First-principles data

compound; system; method; remark; result
gas-phase reaction CoCp(CO)(thf) → CoCp(CO) + THF; thf: tetrahydrofuran; a collision-limit estimate on ωB97M-V//PBE0-D3(BJ); "not checked against measurements; a ground state's spin is unsure"; log10 of an upper bound on the high-pressure rate constant in s⁻¹ at 200 °C 12.9
gas-phase reaction HfCl3(OtBu) → HfCl2(OtBu) + Cl; -; a collision-limit estimate on CCSD(T)//PBE0-D3(BJ); not checked against measurements; "log10 of an upper bound on the high-pressure rate constant in s⁻¹ at 200 °C -38.7; log10 of an upper bound on the high-pressure rate constant in s⁻¹ at 300 °C -28.9; log10 of an upper bound on the high-pressure rate constant in s⁻¹ at 400 °C -22.0"
gas-phase reaction Mo(CO)5(NMe3) → Mo(CO)4(NMe3) + CO; -; a collision-limit estimate on r2SCAN-D4//PBE0-D3(BJ); not checked against measurements; "log10 of an upper bound on the high-pressure rate constant in s⁻¹ at 200 °C 0.4; log10 of an upper bound on the high-pressure rate constant in s⁻¹ at 300 °C 3.4; log10 of an upper bound on the high-pressure rate constant in s⁻¹ at 400 °C 5.5"
gas-phase reaction Ti(OMe)3(OEt) → Ti(OMe)3 + OEt; -; a collision-limit estimate on r2SCAN-D4//PBE0-D3(BJ); not checked against measurements; "log10 of an upper bound on the high-pressure rate constant in s⁻¹ at 200 °C -22.0; log10 of an upper bound on the high-pressure rate constant in s⁻¹ at 300 °C -14.4; log10 of an upper bound on the high-pressure rate constant in s⁻¹ at 400 °C -9.0"
gas-phase reaction TaCl4(NHEt) → TaCl4 + NHEt; -; a collision-limit estimate on CCSD(T)//PBE0-D3(BJ); not checked against measurements; "log10 of an upper bound on the high-pressure rate constant in s⁻¹ at 200 °C -18.2; log10 of an upper bound on the high-pressure rate constant in s⁻¹ at 300 °C -11.6; log10 of an upper bound on the high-pressure rate constant in s⁻¹ at 400 °C -7.0"
the gas-phase reaction [InH2F]2 → 2 InH2F; -; a collision-limit estimate on r2SCAN-D4//PBE0-D3(BJ); not checked against measurements; "log10 of an upper bound on the high-pressure rate constant in s⁻¹ at 200 °C -3.5; log10 of an upper bound on the high-pressure rate constant in s⁻¹ at 300 °C 0.2; log10 of an upper bound on the high-pressure rate constant in s⁻¹ at 400 °C 2.8"
gas-phase reaction PCl2(OMe) → PCl2 + OMe; -; a collision-limit estimate on ωB97M-V//PBE0-D3(BJ); not checked against measurements; "log10 of an upper bound on the high-pressure rate constant in s⁻¹ at 200 °C -21.2; log10 of an upper bound on the high-pressure rate constant in s⁻¹ at 300 °C -14.2; log10 of an upper bound on the high-pressure rate constant in s⁻¹ at 400 °C -9.3"
the gas-phase reaction Mn(guan)2 → Mn(guan) + guan; guan: N,N'-diisopropyl-2-dimethylamidoguanidinato; a collision-limit estimate on PBE0-D3(BJ); not checked against measurements; "log10 of an upper bound on the high-pressure rate constant in s⁻¹ at 200 °C -19.7; log10 of an upper bound on the high-pressure rate constant in s⁻¹ at 300 °C -12.5; log10 of an upper bound on the high-pressure rate constant in s⁻¹ at 400 °C -7.4"
gas-phase reaction ScCl3(PMe3) → ScCl3 + PMe3; -; a collision-limit estimate on ωB97M-V//PBE0-D3(BJ); not checked against measurements; "log10 of an upper bound on the high-pressure rate constant in s⁻¹ at 200 °C 1.9; log10 of an upper bound on the high-pressure rate constant in s⁻¹ at 300 °C 4.7; log10 of an upper bound on the high-pressure rate constant in s⁻¹ at 400 °C 6.8"
gas-phase reaction BCpMe2 → BMe2 + Cp; -; a collision-limit estimate on PBE0-D3(BJ); not checked against measurements; "log10 of an upper bound on the high-pressure rate constant in s⁻¹ at 200 °C -18.6; log10 of an upper bound on the high-pressure rate constant in s⁻¹ at 300 °C -11.8; log10 of an upper bound on the high-pressure rate constant in s⁻¹ at 400 °C -7.1"
gas-phase reaction V(NtBu)Et3 → V(NtBu)Et2 + Et; -; a collision-limit estimate on PBE0-D3(BJ); not checked against measurements; "log10 of an upper bound on the high-pressure rate constant in s⁻¹ at 200 °C -3.2; log10 of an upper bound on the high-pressure rate constant in s⁻¹ at 300 °C 0.8; log10 of an upper bound on the high-pressure rate constant in s⁻¹ at 400 °C 3.6"
gas-phase reaction SnH(NMe2)3 → SnH(NMe2)2 + NMe2; -; a collision-limit estimate on PBE0-D3(BJ); not checked against measurements; "log10 of an upper bound on the high-pressure rate constant in s⁻¹ at 200 °C -4.4; log10 of an upper bound on the high-pressure rate constant in s⁻¹ at 300 °C -0.1; log10 of an upper bound on the high-pressure rate constant in s⁻¹ at 400 °C 3.0"